| compound | space group | functional | remark | result |
|---|---|---|---|---|
| PtAgCu2 | P4mm | hybrid DFT (HSE06) | doubtful: it includes the strain energy of another functional's geometry | formation energy 0.0 eV per atom |
| ordered NbAs0.125P0.875 | Cmm2 | MACE-MPA-0 (machine-learned potential) | - | bulk modulus 203 GPa |